Calculated properties

PBEsol ΔSCF on r2SCAN+rVV10 geometries gives a C atom (in CH3S; bonded to 3 H and S) of reacted MeSH (split into CH3S (on Hf) and H (on O)) on bare m-HfO₂(1̄11) surface (surface concentration Γ = 0.76 nm⁻²) (remark: not checked against measurements; other products may be lower) a core-level C 1s binding-energy shift (relative to C bonded to 3 H and S in gaseous MeSH) of -1.49 eV.
PBEsol ΔSCF on r2SCAN+rVV10 geometries gives a C atom (in C9H24HfN3; bonded to 3 H and N; 2.5 Å above the adsorbate-free surface's top heavy atom) of the adsorbed product of the step O-H* + Hf(NEtMe)4 → O-Hf(NEtMe)3* + HNEtMe on hydroxylated wurtzite ZnO(10-10), with 3.0 terminal OH, 3.0 bridging OH and 3.0 H2O per nm² (coverage 0.75 per nm²) (remark: not checked against measurements; the product may have lower forms) a core-level C 1s binding-energy shift (relative to C bonded to 3 H and N in gaseous Hf(NEtMe)4, a mean over 4 such atoms) of -0.66 eV.
r2SCAN ΔSCF on r2SCAN+rVV10 geometries gives a C atom (bonded to 2 H, N and C; one of 2 alike) of intact adsorbed SiH3(NEt2) on Ru(0001) with a quarter monolayer of atomic oxygen adsorbed at hcp hollows in a (2×2) arrangement (surface concentration Γ = 0.99 nm⁻²) (remark: not checked against measurements; at best metastable, as a reacted form is lower; the hole is probably overscreened in this small cell) a core-level C 1s binding-energy shift (relative to C bonded to 2 H, N and C in gaseous SiH3(NEt2), after adding the adsorbate-free surface's work function) of -0.55 eV and a final-state (screening) part of the C 1s shift (relative to C bonded to 2 H, N and C in gaseous SiH3(NEt2), after adding the adsorbate-free surface's work function) of -1.47 eV.
r2SCAN ΔSCF on r2SCAN+rVV10 geometries gives a C atom (bonded to 3 H and Si; one of 3 alike) of intact adsorbed SiMe3(NMe2) on amorphous Ta2O5 with 4.7 OH per nm² (coverage 0.79 per nm²) (remark: not checked against measurements; one small patch, and a learned potential made the glass; the surface is metastable, as it has a lower form; at best metastable, as a reacted form is lower) a core-level C 1s binding-energy shift (relative to C bonded to 3 H and Si in gaseous SiMe3(NMe2)) of -0.93 eV, an initial-state part of the C 1s shift (relative to C bonded to 3 H and Si in gaseous SiMe3(NMe2)) of 0.17 eV and a final-state (screening) part of the C 1s shift (relative to C bonded to 3 H and Si in gaseous SiMe3(NMe2)) of -1.10 eV.
r2SCAN ΔSCF on r2SCAN+rVV10 geometries gives a C atom (bonded to 4 F) of intact adsorbed CF4 on bare monoclinic ZrO2(-111) (coverage 0.75 per nm²) (remark: not checked against measurements; less sure, as electrons probably drifted into a level that the hole pulls down) a core-level C 1s binding-energy shift (relative to C bonded to 4 F in gaseous CF4) of -0.46 eV and a final-state (screening) part of the C 1s shift (relative to C bonded to 4 F in gaseous CF4) of -1.38 eV.
PBEsol ΔSCF on r2SCAN+rVV10 geometries gives a C atom (bonded to H, 2 C and Ir, and to Ir of the surface) of intact adsorbed (1,5-cyclooctadiene)(ethylcyclopentadienyl)iridium on Ir(111)-(2×2)-O (θ = 1/4, fcc sites) (surface concentration Γ = 0.98 nm⁻²) (remark: not checked against measurements) a core-level C 1s binding-energy shift (relative to C bonded to H, 2 C and Ir in gaseous Ir(EtCp)(cod), 1.43, 1.43 and 2.24 Å from its heavy neighbours, after adding the adsorbate-free surface's work function) of 0.65 eV.
RPBE ΔSCF on r2SCAN+rVV10 geometries gives a C atom (bonded to 3 H and N; one of 6 alike) of intact adsorbed HfCp(NMe2)3 on bare (010) surface of NiSi (space group Pnma, b < a and b < c) (surface concentration Γ = 0.44 nm⁻²) (remark: not checked against measurements; the thin slab distorts; the surface is metastable, as it has a lower form) a core-level C 1s binding-energy shift (relative to C bonded to 3 H and N in gaseous HfCp(NMe2)3, after adding the adsorbate-free surface's work function) of -0.36 eV.
RPBE ΔSCF on r2SCAN+rVV10 geometries gives a C atom (bonded to O and 2 C; one of 2 alike) of intact adsorbed acetylacetone (enol) on Mo(110) surface with a 1/2 ML (2×1) oxygen overlayer in threefold sites (surface concentration Γ = 0.89 nm⁻²) (remark: not checked against measurements; at best metastable, as a reacted form is lower) a core-level C 1s binding-energy shift (relative to C bonded to O and 2 C in gaseous Hacac, C-O 1.25 Å, C-C 1.43 to 1.50 Å, after adding the adsorbate-free surface's work function) of -1.93 eV.
HSE06 ΔSCF predicts that a C atom (bonded to 2 H at 1.08 to 1.10 Å and 2 Si at 1.96 to 1.99 Å; bonded to the added H; 0.7 Å into the amorphous SiO2 from the interface at the Si face (0001) of 4H-SiC) at interstitial H (charge +1; 1.1 Å into the amorphous SiO2 from the interface at the Si face (0001) of 4H-SiC) in a stack of nitrided SiO₂/4H-SiC (polar faces) (remark: atoms' shifts narrowly missed their lab check; one small model of the interface) has a core-level C 1s binding-energy shift (relative to the same atom without the defect) of 0.47 eV.
PBEsol ΔSCF on r2SCAN+rVV10 geometries gives a C atom (in C2H5Ga; bonded to 2 H, C and Ga) of the adsorbed product of the step O-H* + O-GaEt2* → (O)2GaEt* + C2H6 (earlier: GaEt3 binds at O-H and loses Et as C2H6) on hydroxylated β-Ga2O3(010), with 5.8 terminal OH and 5.8 bridging OH per nm² (coverage 0.73 per nm²) (remark: not checked against measurements; the product may have lower forms) a core-level C 1s binding-energy shift (relative to C bonded to 2 H, C and Ga in gaseous GaEt3) of -0.93 eV.
PBEsol ΔSCF on r2SCAN+rVV10 geometries gives a C atom (in C6H16NSi; bonded to 3 H and C; C-C 1.54 Å; one of 3 alike) of reacted SiH3(NiPr2) (split into C6H16NSi (on Al and N) and H (on Al)) on clean AlN(101̄0) surface (surface concentration Γ = 1.08 nm⁻²) (remark: not checked against measurements; other products may be lower) a core-level C 1s binding-energy shift (relative to C bonded to 3 H and C in gaseous SiH3(NiPr2)) of -0.02 eV.
PBEsol ΔSCF on r2SCAN+rVV10 geometries gives a C atom (in C8H19HfN2O2; bonded to 2 H, N and C; one of 2 alike) of the adsorbed product of the step O-Hf(NEtMe)3* + AcOH → O-Hf(NEtMe)2(OAc)* + HNEtMe (earlier: Hf(NEtMe)4 binds at O-H and loses NEtMe as HNEtMe) on (101) face of alpha-cristobalite SiO₂ carrying 4.9 hydroxyls per square nanometre as single silanols (surface concentration Γ = 0.61 nm⁻²) (remark: not checked against measurements; the product may have lower forms) a core-level C 1s binding-energy shift (relative to C bonded to 2 H, N and C in gaseous Hf(NEtMe)4) of -0.27 eV.
r2SCAN ΔSCF on r2SCAN+rVV10 geometries gives a C atom (in a molecule with no bond to the surface; bonded to 2 H, N and C; one of 4 alike) of intact adsorbed SiH2(NEt2)2 on hydroxylated α-Al2O3(0001), with 15.3 bridging OH per nm² (coverage 0.73 per nm²) (remark: not checked against measurements) a core-level C 1s binding-energy shift (relative to C bonded to 2 H, N and C in gaseous SiH2(NEt2)2) of -1.08 eV, an initial-state part of the C 1s shift (relative to C bonded to 2 H, N and C in gaseous SiH2(NEt2)2) of -0.19 eV and a final-state (screening) part of the C 1s shift (relative to C bonded to 2 H, N and C in gaseous SiH2(NEt2)2) of -0.89 eV.
r2SCAN ΔSCF on r2SCAN+rVV10 geometries gives a C atom (in CH3; bonded to 3 H, and to Si of the surface) of reacted Pt(MeCp)Me3 (split into C8H13Pt (on Ge and Si) and CH3 (on Si)) on (100)-oriented Si₀.₅Ge₀.₅ with a bare surface (tilted dimers, p(2×2) superstructure) (surface concentration Γ = 0.82 nm⁻²) (remark: not checked against measurements; one random arrangement of the alloy; other products may be lower) a core-level C 1s binding-energy shift (relative to C bonded to 3 H and Pt in gaseous Pt(MeCp)Me3) of -0.45 eV, an initial-state part of the C 1s shift (relative to C bonded to 3 H and Pt in gaseous Pt(MeCp)Me3) of 1.02 eV and a final-state (screening) part of the C 1s shift (relative to C bonded to 3 H and Pt in gaseous Pt(MeCp)Me3) of -1.47 eV.
PBEsol ΔSCF on r2SCAN+rVV10 geometries predicts that a C atom (bonded to 3 C, and to Ru of the surface) of intact adsorbed (2,4-dimethylpentadienyl)(ethylcyclopentadienyl)ruthenium on clean RuAl(110) surface (surface concentration Γ = 1.00 nm⁻²) (remark: not checked against measurements; partly dissociated, with a bond stretched by over 18%) has a core-level C 1s binding-energy shift (relative to C bonded to 3 C and Ru in gaseous Ru(EtCp)(dmpd), 1.43, 1.43, 1.51 and 2.15 Å from its heavy neighbours, after adding the adsorbate-free surface's work function) of -0.75 eV.
HSE06 ΔSCF on r2SCAN+rVV10 geometries gives a C atom (bonded to H, O and 2 C; one of 4 alike) of intact adsorbed Ti(OiPr)4 on clean β-Si₃N₄(0001) slab (surface concentration Γ = 0.67 nm⁻²) (remark: not checked against measurements; the surface is metastable, as it has a lower form) a core-level C 1s binding-energy shift (relative to C bonded to H, O and 2 C in gaseous Ti(OiPr)4) of 0.65 eV.
r2SCAN ΔSCF on r2SCAN+rVV10 geometries gives a C atom (bonded to 3 H and C) of intact adsorbed EtOH on adsorbate-free Pt (111) facet (surface concentration Γ = 0.94 nm⁻²) (remark: not checked against measurements) a core-level C 1s binding-energy shift (relative to C bonded to 3 H and C in gaseous EtOH, after adding the adsorbate-free surface's work function) of -0.89 eV, an initial-state part of the C 1s shift (relative to C bonded to 3 H and C in gaseous EtOH, after adding the adsorbate-free surface's work function) of 1.30 eV and a final-state (screening) part of the C 1s shift (relative to C bonded to 3 H and C in gaseous EtOH, after adding the adsorbate-free surface's work function) of -2.19 eV.
r2SCAN ΔSCF predicts that a native C interstitial adjacent to vanadium replacing Si in 4H-silicon carbide (4H polytype, charge -1, on the Si site with 4 C at 1.88 to 1.89 Å and the C site with 4 Si at 1.89 Å, atom: C with 1 C at 1.39 Å and 1 V at 1.63 Å, part of the defect) (remark: such values missed their lab check) has a core-level C 1s binding-energy shift (relative to the mean over C's sites in the perfect crystal) of -1.33 eV, an initial-state part of the C 1s shift (relative to the mean over C's sites in the perfect crystal) of -0.90 eV and a final-state (screening) part of the C 1s shift (relative to the mean over C's sites in the perfect crystal) of -0.43 eV.
PBEsol ΔSCF on r2SCAN+rVV10 geometries predicts that a C atom (bonded to H and 2 C, and to Cu of the surface; one of 2 alike) of intact adsorbed benzaldehyde on bare Cu(111) (coverage 1.14 per nm²) (remark: not checked against measurements) has a core-level C 1s binding-energy shift (relative to C bonded to H and 2 C in gaseous benzaldehyde, C-C 1.38 to 1.39 Å, after adding the adsorbate-free surface's work function) of -1.40 eV.
RPBE ΔSCF on r2SCAN+rVV10 geometries gives a C atom (bonded to H and 2 C, and to Si of the surface) of intact adsorbed RuCp2 on bare C54-TiSi2(001) (coverage 0.64 per nm²) (remark: not checked against measurements; the thin slab distorts; the surface is metastable, as it has a lower form; partly dissociated, with a bond stretched by over 18%; a bond of the surface opens) a core-level C 1s binding-energy shift (relative to C bonded to H, 2 C and Ru in gaseous RuCp2, after adding the adsorbate-free surface's work function) of -2.16 eV.
PBEsol ΔSCF on r2SCAN+rVV10 geometries predicts that a C atom (in C3H7O; bonded to 3 H and C; one of 2 alike) of reacted acetone (turned into C3H7O (with H from the slab, on Si)) on Si(111) slab with every first-layer Si singly terminated by H (surface concentration Γ = 0.87 nm⁻²) (remark: not checked against measurements; other products may be lower) has a core-level C 1s binding-energy shift (relative to C bonded to 3 H and C in gaseous acetone) of -1.68 eV.
PBEsol ΔSCF on r2SCAN+rVV10 geometries predicts that a C atom (bonded to 3 H and N; C-N 1.45 Å; one of 2 alike) of intact adsorbed Ti(NMe2)4 on clean NiAl(110) surface (surface concentration Γ = 1.08 nm⁻²) (remark: not checked against measurements; the hole is probably overscreened in this small cell; a charge-transfer final state, so the main line may lie higher) has a core-level C 1s binding-energy shift (relative to C bonded to 3 H and N in gaseous Ti(NMe2)4, a mean over 8 such atoms, after adding the adsorbate-free surface's work function) of 0.39 eV.
RPBE ΔSCF on r2SCAN+rVV10 geometries predicts that a C atom (bonded to H, 2 C and Mg, and to Ta of the surface; C-C 1.42 to 1.43 Å, C-Mg 2.38 Å, C-surface Ta 2.81 Å) of intact adsorbed MgCp2 on clean (100) facet of the cubic polymorph of TaN (distorted structure) (surface concentration Γ = 0.65 nm⁻²) (remark: not checked against measurements; the thin slab distorts; the surface is metastable, as it has a lower form; partly dissociated, with a bond stretched by over 18%; the slab is probably too thin, so it may be 0.4 eV off) has a core-level C 1s binding-energy shift (relative to C bonded to H, 2 C and Mg in gaseous MgCp2, after adding the adsorbate-free surface's work function) of -1.65 eV.
RPBE ΔSCF on r2SCAN+rVV10 geometries gives a C atom (bonded to H and 2 C, and to 2 W of the surface; C-C 1.45 to 1.47 Å, C-surface W 2.37 to 2.52 Å) of intact adsorbed benzotriazole on adsorbate-free W (110) facet (surface concentration Γ = 0.88 nm⁻²) (remark: not checked against measurements) a core-level C 1s binding-energy shift (relative to C bonded to H and 2 C in gaseous benzotriazole, 1.38 and 1.40 Å from its heavy neighbours, after adding the adsorbate-free surface's work function) of -0.84 eV.
CCSD(T) with a fixed core hole on r2SCAN+rVV10 geometries gives a C atom (bonded to 3 H and S; one of 2 alike) of gaseous dimethyl sulfide (Me2S) (free molecule) a core-level C 1s binding-energy shift (relative to C bonded to 4 H in gaseous CH4) of 0.34 eV.
r2SCAN ΔSCF on r2SCAN+rVV10 geometries gives a C atom (bonded to 2 C and O) of intact adsorbed hexafluoroacetylacetone (enol) on bare Ge(100), with buckled dimers (p(2×2)) (coverage 0.78 per nm²) (remark: not checked against measurements; less sure, as electrons probably drifted into a level that the hole pulls down) a core-level C 1s binding-energy shift (relative to C bonded to O and 2 C in gaseous Hhfac, 1.23, 1.43 and 1.54 Å from its heavy neighbours) of -3.55 eV and a final-state (screening) part of the C 1s shift (relative to C bonded to O and 2 C in gaseous Hhfac, 1.23, 1.43 and 1.54 Å from its heavy neighbours) of -2.23 eV.
HSE06 ΔSCF on r2SCAN+rVV10 geometries gives a C atom (in C4H10AlO; bonded to H, O and 2 C) of the adsorbed product of the step O-H* + AlMe2(OiPr) → O-AlMe(OiPr)* + CH4 on hydroxylated anatase TiO₂(001) slab with 4.7 terminally bound OH per nm² of surface (surface concentration Γ = 0.78 nm⁻²) (remark: not checked against measurements; the real surface's full reconstruction is left out; the product may have lower forms) a core-level C 1s binding-energy shift (relative to C bonded to H, O and 2 C in gaseous AlMe2(OiPr)) of -0.21 eV.
r2SCAN ΔSCF on r2SCAN+rVV10 geometries gives a C atom (bonded to 3 H and C) of intact adsorbed EtOH on adsorbate-free Pd (111) facet (surface concentration Γ = 0.95 nm⁻²) (remark: not checked against measurements) a core-level C 1s binding-energy shift (relative to C bonded to 3 H and C in gaseous EtOH, after adding the adsorbate-free surface's work function) of -1.19 eV, an initial-state part of the C 1s shift (relative to C bonded to 3 H and C in gaseous EtOH, after adding the adsorbate-free surface's work function) of 1.13 eV and a final-state (screening) part of the C 1s shift (relative to C bonded to 3 H and C in gaseous EtOH, after adding the adsorbate-free surface's work function) of -2.32 eV.
r2SCAN ΔSCF on r2SCAN+rVV10 geometries predicts that a C atom (in C3H7O; bonded to H, O and 2 C) of reacted iPrOH (split into C3H7O (on Ta) and H (on Ta)) on adsorbate-free Ta (110) facet (surface concentration Γ = 0.81 nm⁻²) (remark: not checked against measurements; other products may be lower) has a core-level C 1s binding-energy shift (relative to C bonded to H, O and 2 C in gaseous iPrOH, after adding the adsorbate-free surface's work function) of -0.94 eV, an initial-state part of the C 1s shift (relative to C bonded to H, O and 2 C in gaseous iPrOH, after adding the adsorbate-free surface's work function) of 1.73 eV and a final-state (screening) part of the C 1s shift (relative to C bonded to H, O and 2 C in gaseous iPrOH, after adding the adsorbate-free surface's work function) of -2.67 eV.